First-principles data

optB88-vdW//rev-vdW-DF2 predicts that the reaction HCl* → Cl* + H* on Al-terminated γ-TiAl(110) precovered with 11.0 Cl per nm² (lateral cell area: 1.37 nm²) (remark: the same calculation in rev-vdW-DF2 missed its lab check on clean surfaces' barriers; the layer has a lower arrangement that the search missed; the surface itself rearranges; counts from the reactant's rearranged layer; the top may be too high, as its layer is in a higher form than the reactant's; may include a further rebuilding of the surface; the layer is metastable) has an apparent activation energy relative to the gas-phase reactant of 2.18 eV and a transition-state energy relative to that on the clean surface, both referenced to the gas phase of 2.37 eV.

RPBE//rev-vdW-DF2 gives the reaction Ni(CH2CHCH2)2* → Ni(CH2CHCH2)* + CH2CHCH2* on Al/Ni-terminated NiAl(110) precovered with 5.3 C2H5 per nm² (0.94 nm² cell) (remark: the layer has a lower arrangement that the search missed; the layer rearranges into a higher form than its reference, and a lower one may exist) an apparent activation energy relative to the gas-phase reactant of 3.60 eV.

r2SCAN+rVV10//rev-vdW-DF2 gives HCHO* → HCO* + H* on Ir(111) with 2.5 Me-amd per nm² (1.61 nm² cell, Me-amd: N,N'-dimethylacetamidinate) (remark: the same calculation in rev-vdW-DF2 missed its lab check on clean surfaces' barriers; any barrier to entering the layer is left out) an apparent activation energy relative to the gas-phase reactant of -1.22 eV.

r2SCAN+rVV10//rev-vdW-DF2 gives SiCl$_3$N(C(CH$_3$)(NCH(CH$_3$)$_2$))(CH(CH$_3$)$_2$)* → SiCl$_2$N(C(CH$_3$)(NCH(CH$_3$)$_2$))(CH(CH$_3$)$_2$)* + Cl* on Ni/Si-terminated NiSi(010) (axes b < a < c) (remark: the same calculation in rev-vdW-DF2 missed its lab check) an apparent activation energy relative to the gas-phase reactant of -1.02 eV.

RPBE//rev-vdW-DF2 predicts that the elementary step Al(C$_2$H$_5$)$_3$* → Al(C$_2$H$_5$)$_2$* + C$_2$H$_5$* on Al$_3$Sc(111) (Al/Sc termination) precovered with 6.9 Cl per nm² (lateral cell area: 1.16 nm²) (remark: the layer rearranges into a higher form than its reference, and a lower one may exist; any barrier to entering the layer is left out) has an apparent activation energy relative to the gas-phase reactant of 1.84 eV.

RPBE//rev-vdW-DF2 predicts that the NbSi$_2$(10$\bar{1}$2) surface reaction SiH$_2$Cl$_2$* → SiHCl$_2$* + H* (Si-terminated slab, 13.7 at./nm² of preadsorbed Si) (lateral cell area: 1.53 nm²) (remark: the layer has a lower arrangement that the search missed; the surface itself rearranges) has an apparent activation energy relative to the gas-phase reactant of 0.99 eV.

r2SCAN+rVV10//rev-vdW-DF2 gives H$_2$O* → OH* + H* on Ru(0001) with 3.1 Me-amd per nm² (1.59 nm² cell, Me-amd: N,N'-dimethylacetamidinate) (remark: the same calculation in rev-vdW-DF2 missed its lab check on clean surfaces' barriers; any barrier to entering the layer is left out) an apparent activation energy relative to the gas-phase reactant of -0.09 eV.

rev-vdW-DF2 predicts that RhH(CO)$_4$* dissociation to RhH(CO)$_3$* + CO* on CO-precovered Rh(111) (7.9 CO nm⁻²) (lateral cell area: 1.01 nm²) (remark: this method missed its lab check on clean surfaces' barriers; the saddle has no imaginary mode on a rigid slab) has an apparent activation energy relative to the gas-phase reactant of -2.52 eV and a transition-state energy relative to that on the clean surface, both referenced to the gas phase of 0.92 eV.

optB88-vdW//rev-vdW-DF2 gives the reaction AlH(CH3)2* → Al(CH3)2* + H* on Al/Ir-terminated IrAl(110) precovered with 7.8 CH3 per nm² (1.02 nm² cell) (remark: the same calculation in rev-vdW-DF2 missed its lab check on clean surfaces' barriers; the surface itself rearranges; the layer rearranges into a higher form than its reference, and a lower one may exist; any barrier to entering the layer is left out) an apparent activation energy relative to the gas-phase reactant of 0.47 eV.

rev-vdW-DF2 gives the decomposition of surface-bound HCOOH to surface-bound CHOH and O on Mo(110) with 10.7 coadsorbed CO per nm² (lateral cell area: 1.12 nm²) (remark: this method missed its lab check on clean surfaces' barriers; any barrier to entering the layer is left out) an apparent activation energy relative to the gas-phase reactant of 0.06 eV.

r2SCAN+rVV10//rev-vdW-DF2 gives the reaction SiH2I2* → SiHI2* + H* on Si-terminated TaSi2(10-12) precovered with 7.9 CH3O per nm² (1.53 nm² cell) (remark: the same calculation in rev-vdW-DF2 missed its lab check on clean surfaces' barriers; the layer has a lower arrangement that the search missed; the surface itself rearranges; counts from the reactant's rearranged layer; the top may be too high, as its layer is in a higher form than the reactant's; the search may have missed a lower arrangement of the layer; may include a further rebuilding of the surface) an apparent activation energy relative to the gas-phase reactant of 1.16 eV.

optB88-vdW//rev-vdW-DF2 predicts that the reaction Ni(CH2CHCH2)(Cp)* → Ni(cyclo[CCHCHCHCH])(CH2CHCH2)* + H* on Ni-terminated δ-Ni2Si(100) (axes b < a < c) precovered with 1.9 CH2CHCH2 per nm² (lateral cell area: 1.05 nm²) (remark: the same calculation in rev-vdW-DF2 missed its lab check on clean surfaces' barriers; the barrier may be too high, as the path starts above the reactants' lowest state) has an apparent activation energy relative to the gas-phase reactant of -0.71 eV.

optB88-vdW//rev-vdW-DF2 predicts that H loss from SiH$_3$CH$_3$* to give SiH$_2$CH$_3$* and H* on the Si-terminated (112) facet of tetragonal-phase WSi$_2$ already carrying 6.4 Br adatoms per nm² (lateral cell area: 1.24 nm²) (remark: the same calculation in rev-vdW-DF2 missed its lab check on clean surfaces' barriers; the layer has a lower arrangement that the search missed; the surface itself rearranges) has an apparent activation energy relative to the gas-phase reactant of 0.67 eV.

r2SCAN+rVV10//rev-vdW-DF2 gives the surface reaction Ni(CH$_2$CHCH$_2$)$_2$* → Ni(CH$_2$CHCH$_2$)(CH$_2$CHCH)* + H* over Si-terminated NiSi$_2$(111) with a preadsorbed H density of 7.8 per nm² (lateral cell area: 1.15 nm²) (remark: the same calculation in rev-vdW-DF2 missed its lab check on clean surfaces' barriers; the barrier may be too high, as the path starts above the reactants' lowest state; the layer rearranges into a higher form than its reference, and a lower one may exist) an apparent activation energy relative to the gas-phase reactant of 0.19 eV and a transition-state energy relative to that on the clean surface, both referenced to the gas phase of 1.98 eV.

optB88-vdW//rev-vdW-DF2 predicts that the reaction SiH4* → SiH3* + H* on Ru/Si-terminated CsCl-type RuSi(110) precovered with 13.4 O per nm² (0.97 nm² cell) (remark: the same calculation in rev-vdW-DF2 missed its lab check on clean surfaces' barriers; the layer has a lower arrangement that the search missed; the surface itself rearranges; counts from the reactant's rearranged layer; the top may be too high, as its layer is in a higher form than the reactant's; may include a further rebuilding of the surface; DFT didn't follow the whole path; an earlier saddle may be higher) has an apparent activation energy relative to the gas-phase reactant of 0.36 eV.

RPBE//rev-vdW-DF2 gives the reaction Si2Cl6* → SiCl2SiCl3* + Cl* on Co/Si-terminated CoSi2(110) (remark: DFT didn't follow the whole path) an apparent activation energy relative to the gas-phase reactant of 1.27 eV.

rev-vdW-DF2 predicts that the reaction Al(CH3)2Cl* → Al(CH3)Cl* + CH3* on Al/Co-terminated CoAl(110) precovered with 14.3 Al per nm² (0.91 nm² cell) (remark: this method missed its lab check on clean surfaces' barriers) has an apparent activation energy relative to the gas-phase reactant of -1.56 eV.

r2SCAN+rVV10//rev-vdW-DF2 gives the reaction Al(CH3)3* → Al(CH3)2* + CH3* on Al-terminated Al3Ti(110) precovered with 15.0 F per nm² (1.4 nm² cell) (remark: the same calculation in rev-vdW-DF2 missed its lab check on clean surfaces' barriers; the layer has a lower arrangement that the search missed; the saddle has no imaginary mode on a rigid slab; the surface itself rearranges; may include a further rebuilding of the surface; any barrier to entering the layer is left out; the saddle is mainly another motion than the bond's breaking) an apparent activation energy relative to the gas-phase reactant of -0.31 eV.

RPBE//rev-vdW-DF2 gives the reaction Pt(CH3)3(Cp)* → Pt(cyclo[CCHCHCHCH])(CH3)3* + H* on Si-terminated PtSi(011) (axes b < a < c) precovered with 3.8 N(CH3)2 per nm² (lateral cell area: 1.58 nm²) an apparent activation energy relative to the gas-phase reactant of 2.51 eV.

rev-vdW-DF2 gives the dissociation of Si$_3$H$_8$* into SiH$_3$SiH$_2$SiH$_2$* and H* on the Si-terminated C54 TiSi$_2$(111) surface precovered with 15.4 F atoms/nm² (lateral cell area: 1.36 nm²) (remark: this method missed its lab check on clean surfaces' barriers; the layer has a lower arrangement that the search missed; the surface itself rearranges; counts from the reactant's rearranged layer; may include a further rebuilding of the surface) an apparent activation energy relative to the gas-phase reactant of 1.12 eV.

RPBE//rev-vdW-DF2 gives the decomposition of adsorbed SiBr$_3$Cl to adsorbed SiBr$_3$ and adsorbed Cl on silicon-terminated HfSi(210) (indexed with b < c < a) (remark: the path may rise further; only an estimate, as no saddle converged; further bonds break past the saddle) an apparent activation energy relative to the gas-phase reactant of 0.15 eV.

RPBE//rev-vdW-DF2 gives the reaction IrF6* → IrF5* + F* on Si-terminated IrSi(011) (axes b < a < c) precovered with 7.6 Si per nm² (1.57 nm² cell) (remark: the surface itself rearranges; further bonds break past the saddle) an apparent activation energy relative to the gas-phase reactant of -4.55 eV.

RPBE//rev-vdW-DF2 gives the reaction Co(Me-amd)2* → Co(CH3NC(CH3)NCH2)(Me-amd)* + H* on Co/Si-terminated CoSi(100) precovered with 2.6 N(CH3)2 per nm² (1.56 nm² cell, Me-amd: N,N'-dimethylacetamidinate) an apparent activation energy relative to the gas-phase reactant of 2.11 eV.

rev-vdW-DF2 gives the elementary step SiHCl$_3$* → SiCl$_3$* + H* on Mo$_3$Si(110) (Si termination) with PF$_3$ pre-adsorbed at 3.7 per nm² (lateral cell area: 1.35 nm²) (remark: this method missed its lab check on clean surfaces' barriers; any barrier to entering the layer is left out) an apparent activation energy relative to the gas-phase reactant of -0.13 eV.